First-principles data

We ran r2SCAN meta-GGA on an O atom (bonded to 2 In, 1 Ga and 1 Zn; 3.40 Å from the defect) at interstitial H (charge +1; as a hydroxyl; nearest metals Zn at 2.4 Å, Zn at 2.5 Å, In at 2.5 Å, Zn at 2.5 Å and Ga at 2.6 Å) in amorphous In-Ga-Zn oxide (In:Ga:Zn = 5:1:6) (remark: such values missed their lab check; a learned potential made the glass) and found that its quadrupole coupling C_Q of ¹⁷O is 2.71 MHz and its field-gradient asymmetry η is 0.37.
We ran LAK on r2SCAN geometries on an O atom (bonded to 2 In and 2 Zn; 3.50 Å from the defect) at an O vacancy (charge 0; the missing O was bonded to 2 In and 1 Zn; nearest metals In at 1.7 Å, Zn at 2.0 Å, In at 2.2 Å, In at 3.1 Å and Zn at 3.8 Å) in a-In-Zn-O (cation ratio In:Zn = 1:1) (remark: such values missed their lab check; a learned potential made the glass; the sign means little, as η is near 1) and found that its quadrupole coupling C_Q of ¹⁷O is 1.54 MHz.
When an O atom (bonded to 2 Ga and 1 Zn; to 1 In, 1 Ga and 1 Zn without the defect; 2.76 Å from the defect) at interstitial H (charge -1; as a hydroxyl; nearest metals Zn at 2.3 Å, Ga at 2.3 Å, In at 2.6 Å, Ga at 2.7 Å and Ga at 3.2 Å) in a-InGaZnO₄ is calculated with LAK on r2SCAN geometries (remark: such values missed their lab check; a learned potential made the glass; it may ionize in a larger cell; metals trap two of the electrons, and in HSE06 such forms are almost never as stable as charge +1; includes a lasting rearrangement of the glass), the quadrupole coupling C_Q of ¹⁷O is 4.41 MHz.
We ran LAK on r2SCAN geometries on an O atom (bonded to 1 In and 3 Zn; 2.67 Å from the defect) at an O vacancy holding two H (charge 0; as two H on metals; the missing O was bonded to 1 In and 3 Zn; nearest metals Zn at 1.9 Å, Zn at 2.1 Å, In at 2.1 Å, Zn at 2.8 Å and Zn at 3.3 Å) in a-InGaZnO (In:Ga:Zn = 3:1:1) (remark: such values missed their lab check; a learned potential made the glass) and found that its quadrupole coupling C_Q of ¹⁷O is 1.90 MHz.